r²SCAN with HSE06 band edges predicts that tin incorporated on the bismuth sublattice (Sn_Bi) in bismuth copper selenium oxide (#129) (in the growth that favours it most) has a formation energy with Fermi level at valence band top (charge 0) of 1.70 eV and a formation energy with Fermi level at valence band top (charge -1) of 1.70 eV. r²SCAN+rVV10 gives niobium(IV) telluride (#12) a layer spacing in the crystal of 6.70 Å and a shortest contact between layers of 3.59 Å. r²SCAN gives the (01-12) face of manganese(II) carbodiimide (#166) (top layer N, then MnC) a filled surface states above valence top of 0.21 eV and a tensile surface stress averaged over directions of 0.5 N/m. r²SCAN+U predicts that the (111) surface of Y2NiMnO6 (P21/c) (ending in 3 O over O, from the bulk band edges) has an electron affinity of 4.44 eV. r²SCAN gives the (011) face of VW2Al (#40) (top layer half a layer of V, then W2Al) a work function of 4.12 eV. r²SCAN+rVV10 with HSE06 band edges predicts that the cadmium vacancy (V_Cd) in chalcopyrite CdSiSb2 has a transition level above valence band (0/-1) of 0.01 eV, a transition level below conduction band (0/-1) of 0.93 eV, a transition level above valence band (-1/-2) of 0.05 eV and a transition level below conduction band (-1/-2) of 0.89 eV. r²SCAN with HSE06 band edges gives interstitial lithium (Li_i) in MgSO4·H2O (#15) (in the growth that favours it most) (remark: further charges may be stable) a formation energy with Fermi level at valence band top (charge +1) of -2.31 eV. r²SCAN gives the neutral nitrogen vacancy (V_N) in AlTiN2 (#123) (site 1b at 0 0 0.5, N-rich) a formation energy of 3.19 eV. r²SCAN gives the (10-1) surface of CaLa5Y6 (C2/m) (ending in CaLa5Y6 over CaLa5Y6) a surface energy of 0.80 J/m2. r²SCAN predicts that the tin–lithium complex (Sn_Ge–Li_i) in diamond-cubic germanium has a binding energy (positive if they attract) (Sn_Ge(0) + Li_i(+1) → Sn_Ge–Li_i(+1)) of 0.03 eV. PBE0 predicts that the carbon–vacancy complex (C_Si–V_O) in quartz (silicon(IV) oxide) (#154) (remark: C_Si–v_O(+2) may not be converged) has a binding energy (positive if they attract) (C_Si(0) + v_O(+2) → C_Si–v_O(+2)) of 3.25 eV. r²SCAN+U gives the (010) face of BaCrP2O7 (#2) (top layer 2 O, then Cr, from the bulk band edges) an electron affinity of 2.02 eV. r²SCAN gives the (101) face of Cu3SnF8 (#21) (top layer CuF2, then CuSnF4) a moment within spheres of topmost atoms (Cu) of 0.56 μB. r²SCAN gives the (011) surface of Na2CaP2O7 (P-1) (ending in Ca over 2 O) a filled surface states above valence top of 0.39 eV and a tensile surface stress averaged over directions of -0.7 N/m. r²SCAN gives the magnesium–tantalum complex (Mg_Hf–Ta_Hf) in hafnium(IV) oxide (#29) (remark: some electrons of Mg_Hf–Ta_Hf(-5) may be the host's own; Mg_Hf–Ta_Hf(-5) may not be converged) a transition level above valence band (-2/-5) of 4.70 eV. r²SCAN+rVV10 gives the (100) face of calcium dichloride (#136) (top layer Cl, then Ca) a surface energy of 0.41 J/m2.